First-principles data

Compound  Case  Theory  Remark  Result
the gas-phase reaction SnF(OH)3 → Sn(OH)3 + F  -  PBE0-D3(BJ)  -  bond dissociation enthalpy at 298 K 454.1 kJ/mol; reaction entropy at 298 K and 1 bar 132 J/(mol K)
gas-phase reaction AlF3(OMe2) → AlF3 + Me2O  -  r2SCAN-D4//PBE0-D3(BJ)  this method missed its lab check  bond dissociation enthalpy at 298 K 149.3 kJ/mol
the gas-phase reaction Mg(acac)2(PMe3) → Mg(acac)2 + PMe3  acac: acetylacetonato  PBE0-D3(BJ)  not checked against measurements  bond dissociation enthalpy at 298 K 41.4 kJ/mol; reaction entropy at 298 K and 1 bar 138 J/(mol K)
gas-phase reaction CuCl(thf) → CuCl + THF  thf: tetrahydrofuran  ωB97M(2)//PBE0-D3(BJ)  this method missed its lab check  bond dissociation enthalpy at 298 K 154.4 kJ/mol
gas-phase reaction Ir(hfac)(cod) → Ir(hfac) + cod  cod: 1,5-cyclooctadiene, hfac: hexafluoroacetylacetonato  ωB97M-V//PBE0-D3(BJ)  not checked against measurements  bond dissociation enthalpy at 298 K 483.8 kJ/mol; Gibbs energy of reaction at 298 K and 1 bar 420 kJ/mol; Gibbs energy of reaction at 500 K and 1 bar 375 kJ/mol; Gibbs energy of reaction at 700 K and 1 bar 330 kJ/mol
gas-phase reaction WBr → W + Br  -  ωB97M(2)//PBE0-D3(BJ)  a ground state's spin is unsure  bond dissociation enthalpy at 298 K 357.6 kJ/mol
the gas-phase reaction Zn(NH2)(NMe2) → Zn(NH2) + NMe2  -  ωB97M-V//PBE0-D3(BJ)  not checked against measurements  bond dissociation enthalpy at 298 K 289.2 kJ/mol; Gibbs energy of reaction at 298 K and 1 bar 239 kJ/mol; Gibbs energy of reaction at 500 K and 1 bar 204 kJ/mol; Gibbs energy of reaction at 700 K and 1 bar 170 kJ/mol
the gas-phase reaction In(nacnac)3 → In(nacnac)2 + nacnac  nacnac: N,N'-dimethyl-2,4-pentanediiminato  ωB97M(2)//PBE0-D3(BJ)  not checked against measurements  bond dissociation enthalpy at 298 K 358.3 kJ/mol
the gas-phase reaction TiCl3(NMe2) → TiCl3 + NMe2  -  ωB97M-V//PBE0-D3(BJ)  not checked against measurements; unsure, as CCSD(T) disagrees  bond dissociation enthalpy at 298 K 280.7 kJ/mol; Gibbs energy of reaction at 298 K and 1 bar 227 kJ/mol; Gibbs energy of reaction at 500 K and 1 bar 191 kJ/mol; Gibbs energy of reaction at 700 K and 1 bar 155 kJ/mol
gas-phase reaction TiH2 → TiH + H  -  PBE0-D3(BJ)  not checked against measurements  bond dissociation enthalpy at 298 K 250.0 kJ/mol; reaction entropy at 298 K and 1 bar 100 J/(mol K)
gas-phase reaction Sn(CF3)Cl3 → Sn(CF3)Cl2 + Cl  -  ωB97M-V//PBE0-D3(BJ)  -  bond dissociation enthalpy at 298 K 355.9 kJ/mol; Gibbs energy of reaction at 298 K and 1 bar 312 kJ/mol; Gibbs energy of reaction at 500 K and 1 bar 281 kJ/mol; Gibbs energy of reaction at 700 K and 1 bar 251 kJ/mol
gas-phase reaction Pb(NMe2)2 → Pb(NMe2) + NMe2  -  r2SCAN-D4//PBE0-D3(BJ)  not checked against measurements  bond dissociation enthalpy at 298 K 174.4 kJ/mol
gas-phase reaction GeH2(CO) → GeH2 + CO  -  ωB97M(2)//PBE0-D3(BJ)  not checked against measurements  bond dissociation enthalpy at 298 K 67.8 kJ/mol
gas-phase reaction Ni(CO)4 → Ni(CO)3 + CO  -  ωB97M(2)//PBE0-D3(BJ)  this method missed its lab check  bond dissociation enthalpy at 298 K 157.2 kJ/mol
the gas-phase reaction Si(OtBu)4 → Si(OtBu)3 + OtBu  -  PBE0-D3(BJ)  not checked against measurements  bond dissociation enthalpy at 298 K 502.6 kJ/mol; reaction entropy at 298 K and 1 bar 227 J/(mol K)
gas-phase reaction ScCl2(NEtMe) → ScCl2 + NEtMe  -  PBE0-D3(BJ)  not checked against measurements  bond dissociation enthalpy at 298 K 360.0 kJ/mol; reaction entropy at 298 K and 1 bar 176 J/(mol K)
gas-phase reaction Al(iPr)3 → Al(iPr)2 + iPr  -  r2SCAN-D4//PBE0-D3(BJ)  not checked against measurements  bond dissociation enthalpy at 298 K 262.0 kJ/mol
the gas-phase reaction Ti(OMe)4(PMe3) → Ti(OMe)4 + PMe3  -  CCSD(T)//PBE0-D3(BJ)  not checked against measurements  bond dissociation enthalpy at 298 K 41.1 kJ/mol
gas-phase reaction HfCl4(thf) → HfCl4 + THF  thf: tetrahydrofuran  ωB97M(2)//PBE0-D3(BJ)  not checked against measurements  bond dissociation enthalpy at 298 K 95.6 kJ/mol
gas-phase reaction Ag(guan) → Ag + guan  guan: N,N'-diisopropyl-2-dimethylamidoguanidinato  ωB97M-V//PBE0-D3(BJ)  not checked against measurements  bond dissociation enthalpy at 298 K 201.3 kJ/mol; Gibbs energy of reaction at 298 K and 1 bar 162 kJ/mol; Gibbs energy of reaction at 500 K and 1 bar 134 kJ/mol; Gibbs energy of reaction at 700 K and 1 bar 106 kJ/mol
the gas-phase reaction Zn(hmds)2 → Zn(hmds) + hmds  hmds: bis(trimethylsilyl)amido  ωB97M(2)//PBE0-D3(BJ)  not checked against measurements  bond dissociation enthalpy at 298 K 411.5 kJ/mol
the gas-phase reaction BCl2(NH2) → BCl2 + NH2  -  ωB97M-V//PBE0-D3(BJ)  not checked against measurements  bond dissociation enthalpy at 298 K 574.8 kJ/mol; Gibbs energy of reaction at 298 K and 1 bar 524 kJ/mol; Gibbs energy of reaction at 500 K and 1 bar 489 kJ/mol; Gibbs energy of reaction at 700 K and 1 bar 455 kJ/mol
gas-phase reaction NiCl2(PH3) → NiCl2 + PH3  -  CCSD(T)//PBE0-D3(BJ)  a ground state's spin is unsure; the program warned about an electronic state  bond dissociation enthalpy at 298 K 90.3 kJ/mol
the gas-phase reaction SnCl3(OtBu) → SnCl3 + OtBu  -  r2SCAN-D4//PBE0-D3(BJ)  not checked against measurements  bond dissociation enthalpy at 298 K 286.1 kJ/mol
gas-phase reaction TiHCl3 → TiCl3 + H  -  r2SCAN-D4//PBE0-D3(BJ)  not checked against measurements  bond dissociation enthalpy at 298 K 225.3 kJ/mol
gas-phase reaction Sr(NEt2)2 → Sr(NEt2) + NEt2  -  ωB97M(2)//PBE0-D3(BJ)  not checked against measurements  bond dissociation enthalpy at 298 K 257.4 kJ/mol
gas-phase reaction CoCp(CO)(CNMe) → CoCp(CO) + CNMe  CNMe: methyl isocyanide  ωB97M-V//PBE0-D3(BJ)  this method missed its lab check; unsure, as CCSD(T) disagrees  bond dissociation enthalpy at 298 K 112.3 kJ/mol; Gibbs energy of reaction at 298 K and 1 bar 67 kJ/mol; Gibbs energy of reaction at 500 K and 1 bar 34 kJ/mol; Gibbs energy of reaction at 700 K and 1 bar 1 kJ/mol
gas-phase reaction B(GeH3)Cl2 → BCl2 + GeH3  -  ωB97M-V//PBE0-D3(BJ)  not checked against measurements  bond dissociation enthalpy at 298 K 338.8 kJ/mol; Gibbs energy of reaction at 298 K and 1 bar 294 kJ/mol; Gibbs energy of reaction at 500 K and 1 bar 263 kJ/mol; Gibbs energy of reaction at 700 K and 1 bar 233 kJ/mol
the gas-phase reaction ReCl3 → ReCl2 + Cl  -  ωB97M(2)//PBE0-D3(BJ)  a ground state's spin is unsure  bond dissociation enthalpy at 298 K 315.7 kJ/mol
gas-phase reaction WOF4(PMe3) → WOF4 + PMe3  -  ωB97M(2)//PBE0-D3(BJ)  this method missed its lab check  bond dissociation enthalpy at 298 K 97.4 kJ/mol
gas-phase reaction AuCl(OH2) → AuCl + H2O  -  ωB97M-V//PBE0-D3(BJ)  this method missed its lab check  bond dissociation enthalpy at 298 K 107.4 kJ/mol; Gibbs energy of reaction at 298 K and 1 bar 69 kJ/mol; Gibbs energy of reaction at 500 K and 1 bar 42 kJ/mol; Gibbs energy of reaction at 700 K and 1 bar 17 kJ/mol
the gas-phase reaction IrCl(PF3)2 → Ir(PF3)2 + Cl  -  CCSD(T)//PBE0-D3(BJ)  not checked against measurements  bond dissociation enthalpy at 298 K 430.8 kJ/mol